amorphous oxide with a metal composition of In:Ga:Zn = 3:1:1, In atom (bonded to 6 O at 2.16 to 2.35 Å), pristine, quenched model 2
functional: r2SCAN with semicore states
remark: such values missed their lab check, which had only other elements; a learned potential made the glass; the sign means little, as η is near 1
¹¹⁵In quadrupolar coupling constant C_Q: 201 MHz

amorphous oxide with a metal composition of In:Ga:Zn = 3:1:2, In atom (bonded to 6 O at 2.08 to 2.60 Å), pristine, quenched model 4
functional: r2SCAN with semicore states
remark: such values missed their lab check, which had only other elements; a learned potential made the glass
¹¹⁵In quadrupolar coupling constant C_Q: 232 MHz

amorphous oxide with a metal composition of In:Ga:Zn = 2:1:1, In atom (bonded to 6 O; 3.97 Å from the defect) at interstitial H (charge -1; as H on metal; nearest metals Zn at 1.6 Å, In at 2.0 Å, In at 2.4 Å, Zn at 2.8 Å and Ga at 3.7 Å)
functional: LAK on r2SCAN geometries
remark: such values missed their lab check, which had only other elements; a learned potential made the glass; usually not the lowest form at this charge; includes a lasting rearrangement of the glass
¹¹⁵In quadrupolar coupling constant C_Q: -80 MHz

InGaZnO4 (amorphous, quench rate = 3 K/ps), In atom (bonded to 5 O; 3.90 Å from the defect) at an O vacancy holding two H (charge 0; as two H on metals; the missing O was bonded to 1 In, 1 Ga and 2 Zn; nearest metals Ga at 1.9 Å, Zn at 2.2 Å, In at 2.4 Å, Zn at 2.5 Å and Ga at 3.5 Å)
functional: DFT-r2SCAN
remark: such values missed their lab check, which had only other elements; a learned potential made the glass
¹¹⁵In quadrupolar coupling constant C_Q: -222 MHz
electric field gradient asymmetry parameter: 0.82

amorphous oxide with a metal composition of In:Ga:Zn = 1:2:1, In atom (bonded to 6 O; 3.95 Å from the defect) at interstitial H (charge +1; as a hydroxyl; nearest metals Ga at 2.3 Å, Zn at 2.4 Å, Ga at 2.5 Å, Zn at 2.7 Å and Ga at 2.9 Å)
functional: LAK on r2SCAN geometries
remark: such values missed their lab check, which had only other elements; a learned potential made the glass
¹¹⁵In quadrupolar coupling constant C_Q: 101 MHz

amorphous In-Ga-Zn oxide (In:Ga:Zn = 4:2:3), In atom (bonded to 6 O; 2.83 Å from the defect) at interstitial H (charge +1; as a hydroxyl; nearest metals Ga at 2.4 Å, In at 2.7 Å, Ga at 2.8 Å, In at 2.8 Å and In at 2.8 Å)
functional: HSE06 on r2SCAN geometries
remark: such values missed their lab check, which had only other elements; a learned potential made the glass
¹¹⁵In quadrupolar coupling constant C_Q: -153 MHz

amorphous oxide with a metal composition of In:Ga:Zn = 5:1:3, In atom (with a share of the trapped electrons; neighbours O at 2.06, 2.13 and 2.20 Å; nearest metal Zn at 2.56 Å; 2.83 Å from the defect) at interstitial H (charge -1; as a hydroxyl; nearest metals Zn at 2.7 Å, In at 2.8 Å, In at 2.8 Å, In at 2.8 Å and Zn at 2.9 Å)
functional: LAK on r2SCAN geometries
remark: such values missed their lab check, which had only other elements; a learned potential made the glass; it may ionize in a larger cell; metals trap two of the electrons, and in HSE06 such forms are almost never as stable as charge +1; includes a lasting rearrangement of the glass
¹¹⁵In quadrupolar coupling constant C_Q: -433 MHz
electric field gradient asymmetry parameter: 0.51

amorphous In2O3, In atom (neighbours O at 2.13, 2.15, 2.18, 2.18 and 2.36 Å; H at 1.94 Å; nearest metal In at 3.28 Å; 1.94 Å from the defect) at an O vacancy holding one H (charge +1; as H on metal; the missing O was bonded to 4 In; nearest metals In at 2.0 Å, In at 2.1 Å, In at 2.4 Å, In at 2.4 Å and In at 3.7 Å)
functional: LAK on r2SCAN geometries
remark: such values missed their lab check, which had only other elements; a learned potential made the glass
¹¹⁵In quadrupolar coupling constant C_Q: -125 MHz
electric field gradient asymmetry parameter: 0.46

amorphous oxide with a metal composition of In:Ga:Zn = 1:1:2, In atom (bonded to 6 O; 3.68 Å from the defect) at an O vacancy holding one H (charge -1; as H on metal; the missing O was bonded to 1 In, 1 Ga and 2 Zn; nearest metals Zn at 2.1 Å, In at 2.3 Å, Zn at 2.3 Å, Ga at 2.5 Å and Ga at 3.4 Å)
functional: DFT-r2SCAN
remark: such values missed their lab check, which had only other elements; a learned potential made the glass; metals trap two of the electrons, and in HSE06 such forms are almost never as stable as charge +1; includes a lasting rearrangement of the glass
¹¹⁵In quadrupolar coupling constant C_Q: 183 MHz
electric field gradient asymmetry parameter: 0.63

amorphous oxide with a metal composition of In:Ga:Zn = 2:1:2, In atom (bonded to 5 O; 3.92 Å from the defect) at interstitial H (charge -1; as H on metal; nearest metals Ga at 1.7 Å, In at 1.9 Å, In at 3.0 Å, Ga at 3.0 Å and In at 3.2 Å)
functional: HSE06 on r2SCAN geometries
remark: such values missed their lab check, which had only other elements; a learned potential made the glass; usually not the lowest form at this charge
¹¹⁵In quadrupolar coupling constant C_Q: 278 MHz

amorphous In-Ga oxide (In:Ga = 2:1), In atom (bonded to 6 O; to 7 O without the defect; 2.67 Å from the defect) at interstitial H (charge +1; as a hydroxyl; nearest metals Ga at 2.3 Å, Ga at 2.5 Å, In at 2.7 Å, In at 3.1 Å and In at 3.3 Å)
functional: LAK on r2SCAN geometries
remark: such values missed their lab check, which had only other elements; a learned potential made the glass; includes a lasting rearrangement of the glass
¹¹⁵In quadrupolar coupling constant C_Q: -200 MHz

amorphous In-Ga-Zn oxide (In:Ga:Zn = 4:1:1), In atom (bonded to 6 O at 2.06 to 2.43 Å) (the higher in coupling of 2 such), defect-free, quenched sample 3
functional: r2SCAN with semicore states
remark: such values missed their lab check, which had only other elements; a learned potential made the glass
¹¹⁵In quadrupolar coupling constant C_Q: 338 MHz

amorphous oxide with a metal composition of In:Ga:Zn = 5:1:6, In atom (bonded to 6 O at 2.09 to 2.32 Å), pristine, quenched model 1
functional: DFT-r2SCAN
remark: such values missed their lab check, which had only other elements; a learned potential made the glass
¹¹⁵In quadrupolar coupling constant C_Q: 185 MHz
electric field gradient asymmetry parameter: 0.36

amorphous In-Zn-O with In:Zn = 5:1, In atom (bonded to 5 O and 1 H; to 6 O without the defect; 2.28 Å from the defect) at an O vacancy holding two H (charge +2; as one H on metal and a hydroxyl; the missing O was bonded to 3 In; nearest metals In at 2.1 Å, In at 2.1 Å, In at 2.3 Å, In at 3.4 Å and In at 3.6 Å)
functional: LAK on r2SCAN geometries
remark: such values missed their lab check, which had only other elements; a learned potential made the glass; includes a lasting rearrangement of the glass; the sign means little, as η is near 1
¹¹⁵In quadrupolar coupling constant C_Q: 154 MHz

amorphous oxide with a metal composition of In:Ga:Zn = 2:2:1, In atom (neighbours O at 2.10, 2.12, 2.13 and 2.19 Å; H at 1.81 Å; nearest metal Zn at 3.11 Å; 1.81 Å from the defect) at interstitial H (charge -1; as H on metal; nearest metals In at 1.8 Å, Ga at 1.9 Å, Zn at 3.3 Å, In at 3.4 Å and In at 3.4 Å)
functional: DFT-r2SCAN
remark: such values missed their lab check, which had only other elements; a learned potential made the glass; usually not the lowest form at this charge; includes a lasting rearrangement of the glass; the sign means little, as η is near 1
¹¹⁵In quadrupolar coupling constant C_Q: -68 MHz
electric field gradient asymmetry parameter: 0.93

amorphous oxide with a metal composition of In:Ga:Zn = 1:3:6, In atom (bonded to 5 O; 3.63 Å from the defect) at interstitial H (charge +1; as a hydroxyl; nearest metals Ga at 2.4 Å, Zn at 2.6 Å, Zn at 2.7 Å, Zn at 2.8 Å and Ga at 3.2 Å)
functional: DFT-r2SCAN
remark: such values missed their lab check, which had only other elements; a learned potential made the glass
¹¹⁵In quadrupolar coupling constant C_Q: 227 MHz
electric field gradient asymmetry parameter: 0.30